| compound | space group | functional | remark | energy relative to the composition-weighted average of Ca₃GeO and Ca₃SiO in their Pm3̄m forms [meV atom⁻¹] |
|---|---|---|---|---|
| Ca6SiGeO2 | Fm-3m | r2SCAN | doubtful: the cell and its end members may not have kept one structure | 0.003 |